DFT results

Task: estimate the ωB97M-V/SMD//B3LYP-D4 with no outer waters result for aqueous [B(O2)(OH)3]²⁻ (tetrahedral, singlet, ligand bound by 1 O; ligand, in any protonation state: peroxide).
Answer: intrinsic atomic orbital (IAO) charge of the B atom 0.89 e, IAO charge on the O2 ligand -1.42 e, mean IAO partial charge on the OH ligands -0.49 e and charge of the most positive hydrogen atom in the intrinsic atomic orbital basis 0.383 e

Task: estimate the optB88-vdW//r²SCAN+rVV10 result for (cyclopentadienyl)tris(dimethylamido)hafnium adsorbed on a full inhibitor layer of trimethoxy(phenyl)silane (bound by SiPh(OMe)3 → SiC9H13O3* + ½ H2; 1.3 per nm²) on clean W(110) (1.48 nm² periodic slab model) (remark: not checked against measurements).
Answer: non-dissociative adsorption energy (negative if bound) -1.41 eV

Task: estimate the RPBE-D3//r²SCAN+rVV10 result for SiCl2 on partially silylated alpha-cristobalite SiO2(101) with 2.4 OSiMe3 and 2.4 OH per nm² (coverage 0.61 per nm², reacted: SiCH3Cl2 (with CH3 from the surface, on Si)) (remark: not checked against measurements; one of several forms of this termination; other products may be lower).
Answer: energy change on reactive adsorption of the gas-phase molecule (negative if exothermic) -1.69 eV

Q: What does RPBE give for the O interstitial at the coincidence interface between tetragonal MoSi2(110) and Ta-terminated TaN(0001) (WC structure) (solute coverage 1 atom per 0.71 nm², 4:9 coincidence cell, 0.1° rotation, TaN strained 2.8% and 2.5%) (remark: the same calculation in r2SCAN missed its lab check; an idealized interface, with no sites tried inside the TaN; the conductor would break within itself first)?
A: The solute-induced change in the work of separation per solute atom in the Rice-Wang model, solute on the MoSi2 side after fracture (negative = embrittling) is -0.59 eV.

Task: estimate the r²SCAN result for a free-standing 3.03 nm thick (111) film of IrAl (Pm-3m) (35 atomic layers, both faces Al-terminated, 300 K, current along [10-1], by projection on atomic spheres).
Answer: fraction of the ballistic conductance carried by layer 7 from the top (Al) 0.3 %, fraction of the ballistic conductance carried by layer 8 from the top (Ir) 4.7 %, fraction of the ballistic conductance carried by layer 9 from the top (Al) 0.2 %, fraction of the ballistic conductance carried by layer 10 from the top (Ir) 4.2 %, fraction of the ballistic conductance carried by layer 11 from the top (Al) 0.2 % and fraction of the ballistic conductance carried by layer 12 from the top (Ir) 4.0 %

Q: What does PBEsol + Boltzmann transport with a constant relaxation time give for YPdAl (Pnma) (r2SCAN structure, axes b < a < c) (remark: the same calculation in r2SCAN missed its lab check on Hall coefficients for a constant mean free path; a component's sign depends on the scattering that is assumed)?
A: The ordinary RH (B ∥ a, B → 0, 295 K) is 1.04 ×10⁻¹⁰ m³/C, the ordinary Hall effect (OHE) coefficient in a weak b-axis magnetic field at 295 K (negative for electrons) is -3.89 ×10⁻¹⁰ m³/C, the 295 K low-field ordinary Hall coefficient (B along c, electrons negative, holes positive) is 4.47 ×10⁻¹⁰ m³/C and the ordinary ⟨RH⟩ (295 K, B → 0, orientation average) is 0.541 ×10⁻¹⁰ m³/C.

Task: estimate the RPBE on rescaled rev-vdW-DF2 geometries result for a layer of atomic N on the Pt(111) surface (4.2 × 10¹⁴ N atoms/cm²) (remark: the same calculation in rev-vdW-DF2 missed its lab check on pure metals; metastable, as a structure with two adatoms bonded lies lower).
Answer: mean adsorption energy per N atom (N taken from gaseous NH3 minus 3/2 H2, negative if exothermic) 1.54 eV

Q: What does harmonic transition-state theory on optB88-vdW//rev-vdW-DF2 give for SiH(CH3)3* dissociation to Si(CH3)3* + H* at the (0001) surface of ruthenium (remark: the same calculation in rev-vdW-DF2 missed its lab check on barriers; it probably has a faster way to split; the saddle is mainly another motion than the bond's breaking)?
A: The base-10 logarithm of the forward reaction rate constant in s⁻¹ at 200 °C is 11.6, the base-10 logarithm of the forward reaction rate constant in s⁻¹ at 300 °C is 11.8, the base-10 logarithm of the forward reaction rate constant in s⁻¹ at 400 °C is 12.0, the log10 of the reverse rate coefficient in s⁻¹ per surface site at 300 °C, for unit coverages of the reacting species is 3.2 and the log10 of the reactive sticking coefficient at 300 °C is -0.1.

Task: estimate the ωB97X-D3(BJ) result for gaseous Os(OH) (name: hydroxoosmium).
Answer: Os-O internuclear distance 1.841 Å

Q: What does r²SCAN give for the P63mc phase of ZnO incorporating 1.2×10²¹ Sb atoms per cm³ in place of 2.78% of its Zn atoms (without spin-orbit coupling, r2SCAN cell size and shape kept as before doping, periodically spaced neutral dopants, local point group 3m) (remark: the same calculation in HSE06 missed its lab check; another form is close in energy, and other methods may prefer it)?
A: The Fermi level with the valence band maximum set to zero is 2.450 eV, the energy upshift ΔE of the fundamental absorption edge is 1.355 eV, the electron optical mass is 0.538 mₑ and the Drude plasma frequency is 1.74 eV.

Task: estimate the B2GP-PLYP-D3(BJ)//ωB97X-D3(BJ) result for the gas-phase ion-pair formation e⁻ + Ir(acac)(cod) → Ir(acac)⁻ + cod⁺ + e⁻ (acac: acetylacetonato, cod: 1,5-cyclooctadiene) (remark: not checked against measurements; a ground state's spin is unsure).
Answer: thermodynamic threshold energy at 0 K 13.37 eV

Q: What does rev-vdW-DF2//r²SCAN+rVV10 give for the reaction O-H* + SiH2(NHtBu)2 → O-SiH2(NHtBu)* + tBuNH2 (first ligand exchange) on α-Al2O3(0001), hydroxylated, 15.3 bridging OH groups/nm² (1.37 nm² simulation cell) (remark: r2SCAN+rVV10 missed its lab check on barriers; a higher saddle may lie on the way)?
A: The activation barrier from the adsorbed state is 0.91 eV, the transition state energy with respect to the isolated reactants is -0.05 eV, the reverse barrier height with respect to the products in their adsorbed state is 1.16 eV and the max(Ej − Ei) over all states i and later states j of the reaction path, including the desorbed state is 0.91 eV.

Q: What does rev-vdW-DF2 give for single S adatom on a freestanding 1T-SnS2 monolayer (remark: not checked against measurements)?
A: The q = 0 formation energy w.r.t. α-S is 0.74 eV, the neutral defect formation energy (Sn-rich) is 1.30 eV and the neutral defect formation energy (S-rich) is 0.74 eV.

Q: What does r²SCAN on r²SCAN+rVV10 geometries give for a Si atom (in Cl2HSi; bonded to H and 2 Cl, and to Ta of the surface) of reacted SiHCl3 (split into Cl2HSi (on Ta) and Cl (on Ta)) on clean, distorted cubic TaN(100) surface (adsorbate coverage of 0.65 per nm²) (remark: the thin slab distorts; the surface is metastable, as it has a lower form; other products may be lower)?
A: The atoms-in-molecules (AIM) charge on Si in the ground state is 1.56 e, the Bader charge of Si with the core hole (hole charge included) is 0.81 e and the adsorbate's uptake of Bader electrons in response to core ionisation (overstates the charge transfer) is 0.97.

Q: What does PBEsol on HSE06 geometries give for Si on Hf's site in HfO2 (Pca21) (charge +1, spin 1/2, about C1 symmetry, nucleus: Hf with 7 O at 2.10 to 2.24 Å, 3.62 Å from the atom with the most spin) (remark: the electron may be partly the host's own; the isotropic part lacks core polarization)?
A: The ¹⁷⁷Hf Fermi contact hyperfine interaction is -8.92 MHz and the ¹⁷⁷Hf dipolar HFC A_dip (A∥ = A_iso + 2A_dip) is 0.19 MHz.

Q: What does r²SCAN+rVV10 give for aluminum-doped HfO2, antipolar orthorhombic phase (Pbca), 6.25% of cation sites doped, 1.56% of oxygen sites vacant as compensation (polar-phase (111) in-plane lattice, ε∥ = -1%, this phase in its lowest-energy epitaxial orientation, single quasirandom Hf30Al2O63 supercell) (remark: not checked against measurements)?
A: The shortest lattice parameter of the pseudocubic cell is 4.960 Å, the length of the middle pseudocubic axis is 5.006 Å and the pseudocubic long-axis length is 5.177 Å.